With HSE, we obtain for the point defect $\mathrm{C_{O}}$ in melt-quenched amorphous Al–Hf–O (25 at.% Al, 12.5 at.% Hf and 62.5 at.% O) (site-averaged) (remark: this method failed its lab check; a learned potential made the glass) a transition level above valence band (-1/-2) of 3.71 eV, a transition level below conduction band (-1/-2) of 2.02 eV, a transition level above valence band (+2/0) of 2.92 eV, a transition level below conduction band (+2/0) of 2.81 eV, a transition level above valence band (0/-2) of 3.64 eV and a transition level below conduction band (0/-2) of 2.09 eV.
Calculations on the point defect $\mathrm{Mn_{In}}$ in melt-quenched amorphous In–O (40 at.% In and 60 at.% O) (site-averaged) with r²SCAN (remark: the same calculation in HSE06 failed its lab check; a learned potential made the glass; only 3 of 6 sites gave a value) yield a transition level above valence band (0/-1) of 2.18 eV.
Calculations on the point defect $\mathrm{Ti_{i}}$ in melt-quenched amorphous Al–N (50 at.% Al and 50 at.% N) (site-averaged) with HSE (remark: this method failed its lab check in oxides; a learned potential made the glass) yield a transition level above valence band (+3/+2) of 1.41 eV, a transition level below conduction band (+3/+2) of 2.10 eV, a transition level above valence band (+2/+1) of 2.33 eV, a transition level below conduction band (+2/+1) of 1.19 eV, a transition level above valence band (+1/0) of 2.67 eV and a transition level below conduction band (+1/0) of 0.84 eV.
With r²SCAN, we obtain for interstitial C in amorphous Si4O5N2 (mean over sites) (remark: the same calculation in HSE06 failed its lab check in oxides; a learned potential made the glass) a transition level above valence band (+2/+1) of 0.72 eV, a transition level above valence band (+1/0) of 0.69 eV, a transition level above valence band (0/-1) of 3.03 eV, a transition level above valence band (-1/-2) of 4.00 eV and a transition level above valence band (+2/0) of 0.70 eV.
Calculations on Br on O's site in amorphous TiO2 (mean over sites) with HSE (remark: this method failed its lab check; a learned potential made the glass) yield a transition level above valence band (+1/0) of 3.48 eV and a transition level below conduction band (+1/0) of 0.76 eV.
With HSE, we obtain for the point defect $\mathrm{Li_{i}}$ in melt-quenched amorphous silicon-nitrogen (42.9 at.% Si and 57.1 at.% N) (site-averaged) (remark: this method failed its lab check in oxides; a learned potential made the glass; the carrier often lies away from the defect) a transition level above valence band (+1/0) of 2.90 eV and a transition level below conduction band (+1/0) of 1.31 eV.
With HSE, we obtain for the point defect $\mathrm{Nb_{Al}}$ in melt-quenched amorphous Zr–Al–O (18.2 at.% Zr, 18.2 at.% Al and 63.6 at.% O) (site-averaged) (remark: this method failed its lab check; a learned potential made the glass) a transition level above valence band (+2/+1) of 3.34 eV, a transition level below conduction band (+2/+1) of 1.93 eV, a transition level above valence band (+1/0) of 4.13 eV, a transition level below conduction band (+1/0) of 1.14 eV, a transition level above valence band (0/-1) of 4.50 eV and a transition level below conduction band (0/-1) of 0.77 eV.
With HSE, we obtain for interstitial Mg in amorphous SnO2 (mean over sites) (remark: this method failed its lab check; a learned potential made the glass; only 3 of 6 sites gave a value; often metastable; the carrier often lies away from the defect) a transition level above valence band (+2/+1) of 2.85 eV, a transition level below conduction band (+2/+1) of -0.46 eV, a transition level above valence band (+2/0) of 2.60 eV and a transition level below conduction band (+2/0) of -0.21 eV.
With HSE, we obtain for the point defect $\mathrm{La_{Ga}}$ in melt-quenched amorphous Ga–O (40 at.% Ga and 60 at.% O) (site-averaged) (remark: this method failed its lab check; a learned potential made the glass; the carrier often lies away from the defect) a transition level above valence band (+1/0) of 0.92 eV and a transition level below conduction band (+1/0) of 2.83 eV.
Calculations on the point defect $\mathrm{Zn_{Ge}}$ in melt-quenched amorphous Ge–O (33.3 at.% Ge and 66.7 at.% O) (site-averaged) with r²SCAN (remark: the same calculation in HSE06 failed its lab check; a learned potential made the glass) yield a transition level above valence band (0/-1) of 1.94 eV, a transition level above valence band (-1/-2) of 2.07 eV and a transition level above valence band (0/-2) of 2.00 eV.
With HSE, we obtain for the point defect $\mathrm{Si_{O}}$ in melt-quenched amorphous Hf–Si–N–O (18.2 at.% Hf, 18.2 at.% Si, 18.2 at.% N and 45.5 at.% O) (site-averaged) (remark: this method failed its lab check in oxides; a learned potential made the glass; often metastable) a transition level above valence band (+1/-1) of 2.92 eV and a transition level below conduction band (+1/-1) of 1.46 eV.
With r²SCAN, we obtain for the point defect $\mathrm{N_{O}}$ in melt-quenched amorphous La–Al–O (20 at.% La, 20 at.% Al and 60 at.% O) (site-averaged) (remark: the same calculation in HSE06 failed its lab check; a learned potential made the glass) a transition level above valence band (+1/0) of 1.05 eV, a transition level above valence band (0/-1) of 1.24 eV and a transition level above valence band (+1/-1) of 1.14 eV.
Calculations on the point defect $\mathrm{H_{i}}$ in melt-quenched amorphous In–Ga–Zn–O (14.3 at.% In, 14.3 at.% Ga, 14.3 at.% Zn and 57.1 at.% O) (site-averaged) with HSE (remark: this method failed its lab check; a learned potential made the glass; only 1 of 12 sites gave a value) yield a transition level above valence band (+1/0) of 3.79 eV, a transition level below conduction band (+1/0) of -1.01 eV, a transition level above valence band (0/-1) of 3.01 eV and a transition level below conduction band (0/-1) of -0.22 eV.
With HSE, we obtain for Ge on Al's site in amorphous Al3O3N (mean over sites) (remark: this method failed its lab check in oxides; a learned potential made the glass) a transition level above valence band (+1/0) of 3.53 eV, a transition level below conduction band (+1/0) of 1.04 eV, a transition level above valence band (0/-1) of 2.49 eV, a transition level below conduction band (0/-1) of 2.08 eV, a transition level above valence band (+1/-1) of 3.01 eV and a transition level below conduction band (+1/-1) of 1.56 eV.
With HSE, we obtain for interstitial C in amorphous SrTiO3 (mean over sites) (remark: this method failed its lab check; a learned potential made the glass) a transition level above valence band (+4/+2) of 2.74 eV, a transition level below conduction band (+4/+2) of 2.06 eV, a transition level above valence band (+2/0) of 3.62 eV, a transition level below conduction band (+2/0) of 1.19 eV, a transition level above valence band (0/-2) of 3.81 eV and a transition level below conduction band (0/-2) of 1.00 eV.
Calculations on the point defect $\mathrm{Pt_{i}}$ in melt-quenched amorphous La–Si–O (18.2 at.% La, 18.2 at.% Si and 63.6 at.% O) (site-averaged) with r²SCAN (remark: the same calculation in HSE06 failed its lab check; a learned potential made the glass) yield a transition level above valence band (+2/0) of 1.90 eV.
With r²SCAN, we obtain for the point defect $\mathrm{B_{Al}}$ in melt-quenched amorphous Al–O (40 at.% Al and 60 at.% O) (site-averaged) (remark: the same calculation in HSE06 failed its lab check; a learned potential made the glass) a transition level above valence band (+1/0) of -0.04 eV and a transition level above valence band (0/-1) of 4.98 eV.
With HSE, we obtain for the point defect $\mathrm{Cr_{Mg}}$ in melt-quenched amorphous Ca–Mg–Si–O (10 at.% Ca, 10 at.% Mg, 20 at.% Si and 60 at.% O) (site-averaged) (remark: this method failed its lab check; a learned potential made the glass; HSE06 spreads holes too much in silica; the carrier often lies away from the defect) a transition level above valence band (+3/+1) of 0.26 eV and a transition level below conduction band (+3/+1) of 5.47 eV.
With HSE, we obtain for the point defect $\mathrm{Na_{i}}$ in melt-quenched amorphous Si–N–O (40 at.% Si, 40 at.% N and 20 at.% O) (site-averaged) (remark: this method failed its lab check in oxides; a learned potential made the glass; the carrier often lies away from the defect) a transition level above valence band (+1/0) of 3.56 eV and a transition level below conduction band (+1/0) of 1.12 eV.
With HSE, we obtain for the point defect $\mathrm{F_{O}}$ in melt-quenched amorphous Al–Mg–O (28.6 at.% Al, 14.3 at.% Mg and 57.1 at.% O) (site-averaged) (remark: this method failed its lab check; a learned potential made the glass; the carrier often lies away from the defect) a transition level above valence band (+1/-1) of 4.74 eV and a transition level below conduction band (+1/-1) of 0.43 eV.
With r²SCAN, we obtain for the point defect $\mathrm{C_{i}}$ in melt-quenched amorphous Zr–O (33.3 at.% Zr and 66.7 at.% O) (site-averaged) (remark: the same calculation in HSE06 failed its lab check; a learned potential made the glass) a transition level above valence band (+4/+3) of 2.67 eV, a transition level above valence band (+3/+2) of 1.48 eV, a transition level above valence band (+2/+1) of 2.92 eV, a transition level above valence band (+1/0) of 2.73 eV, a transition level above valence band (0/-1) of 2.92 eV and a transition level above valence band (-1/-2) of 2.78 eV.
Calculations on holes trapped by the film itself in melt-quenched amorphous Hf–O (33.3 at.% Hf and 66.7 at.% O) (site-averaged) with HSE (remark: this method failed its lab check; a learned potential made the glass) yield a transition level above valence band (+2/+1) of 1.78 eV, a transition level below conduction band (+2/+1) of 3.84 eV, a transition level above valence band (+1/0) of 1.00 eV, a transition level below conduction band (+1/0) of 4.62 eV, a transition level above valence band (+2/0) of 1.39 eV and a transition level below conduction band (+2/0) of 4.23 eV.
Calculations on the point defect $\mathrm{Hf_{Al}}$ in melt-quenched amorphous Al–Si–O (25 at.% Al, 12.5 at.% Si and 62.5 at.% O) (site-averaged) with HSE (remark: this method failed its lab check; a learned potential made the glass; HSE06 spreads holes too much in silica) yield a transition level above valence band (+1/0) of 4.72 eV, a transition level below conduction band (+1/0) of 1.01 eV, a transition level above valence band (0/-1) of 4.53 eV, a transition level below conduction band (0/-1) of 1.21 eV, a transition level above valence band (+1/-1) of 4.63 eV and a transition level below conduction band (+1/-1) of 1.11 eV.
With HSE, we obtain for the point defect $\mathrm{F_{O}}$ in melt-quenched amorphous Nb–O (28.6 at.% Nb and 71.4 at.% O) (site-averaged) (remark: this method failed its lab check; a learned potential made the glass; the carrier often lies away from the defect) a transition level above valence band (+1/-1) of 3.92 eV and a transition level below conduction band (+1/-1) of 0.39 eV.